Calculated properties

formula  space group  case  method  spin polarization ratio near the Fermi energy [%]  maximum spin magnetic moment on a single atom [μ_B]
WCr3  Fm-3m  neutral W-on-Cr antisite (next to 8 Cr), 32-atom cell  BEEF-vdW  -7.78  0.606